Br31 Cu1 Zr16 (R3m) | r2SCAN+rVV10 | calculated electronic band gap 0.74 eV
Ac2 Li1 Na1 O2 Te2 (P4/nmm) | r2SCAN+rVV10 | atomic volume 24.1 Å³ per atom
Nb2 Re3 Ta1 (Cmmm), (100) slab | DFT (r2SCAN) | specific surface energy 3.17 J m⁻²
Cu2 Ge1 Pd5 (Pbam) | DFT (r2SCAN) | bulk modulus 173 GPa
Ba1 Cu1 Se3 Y1 (Pnma) | DFT (r2SCAN) | net magnetic moment μ 0.00 μ_B/atom
Fe3 Ga2 (R-3m) | DFT (r2SCAN) | site magnetic moment (max.) 2.42 μ_B | spontaneous magnetization 1.11 T | magnitude of the spin polarisation P at the Fermi energy 35 % | ferromagnetic stabilization energy relative to the lowest competing magnetic order 13 meV per magnetic atom
Co3 Fe1 Ti2 (R-3m) | DFT (r2SCAN) | net magnetic moment μ 0.78 μ_B/atom
Bi1 K1 Na2 O4 (P2/c) | hybrid DFT (HSE06) | calculated smallest direct band-gap energy Eg,dir 2.62 eV | calculated band gap with SOC 2.58 eV
LaRuIrSi2 (I-4m2), (116) surface | DFT-PBEsol | specific surface energy 1.85 J m⁻²
Al1 Ga1 O3 (P21/m), (100) slab | BEEF-vdW, on RPBE's structures | BEEF-vdW fluorine adsorption energy E_ads 2.20 eV
Mo2N (dimolybdenum nitride) (C2/m) | DFT (r2SCAN) | net magnetic moment μ 0.00 μ_B/atom
Al1 O6 V3 (R-3), (21-34) slab | DFT (r2SCAN) | specific surface energy 1.41 J m⁻²
Ba2 O5 Sb2 (Pnma) | hybrid DFT (HSE06) | calculated electronic band gap 3.37 eV
Sc3Ti3C4 (Cm) | DFT (r2SCAN) | atomic volume 13.8 Å³ per atom
Al5 Co24 (I-43m), (110) slab | DFT (r2SCAN) | specific surface energy 2.21 J m⁻²
Ge1 Ru3 (P63/mmc) | DFT (r2SCAN) | bulk modulus 262 GPa
CsRbPdTeO5 (P21/m) | DFT (r2SCAN) | atomic volume 16.9 Å³ per atom
Bi11 Cu1 O28 Re1 Ta3 (P1) | hybrid DFT (HSE06) | formation energy from the elements -1.58 eV per atom
Ca2 O3 Th1 (P63/mmc) | DFT (r2SCAN) | atomic volume 15.1 Å³ per atom
Fe3 Ga1 Si2 (P6/mmm), (30-31) slab | DFT (r2SCAN) | specific surface energy 1.97 J m⁻²
Ge4Te5 (P-3m1) | r2SCAN+rVV10 | atomic volume 27.2 Å³ per atom
Hf1 Mn6 Sn6 (P6/mmm) | DFT (r2SCAN) | formation energy from the elements -0.10 eV per atom
(NH4)6Tl3Mg8RuF27 (P1), (001) surface | DFT (r2SCAN) | specific surface energy 0.69 J m⁻²
Fe2TeO6 (iron(III) tellurate) (P42/mnm), point defect V_O^{0}, oxygen-rich environment | r2SCAN+rVV10 | defect formation enthalpy ΔHf 2.70 eV